Calculated properties

Calculations on Zn3CdO4 in Pm-3m with DFT (r2SCAN) (remark: doubtful: the cell and its end members may not have kept one structure) yield an alloy formation enthalpy from the Fm-3m parent compounds CdO and ZnO of 100.6 meV atom⁻¹.

With rSCAN, we obtain for ZnCdO2 in P4/mmm (remark: doubtful: it includes the strain energy of another functional's geometry) an alloy formation enthalpy from the Fm-3m parent compounds CdO and ZnO of 117.0 meV atom⁻¹.

With DFT (r2SCAN), we obtain for ZnCd3O4 in Pm-3m (remark: doubtful: the cell and its end members may not have kept one structure) an alloy formation enthalpy from the Fm-3m parent compounds CdO and ZnO of 77.51 meV atom⁻¹.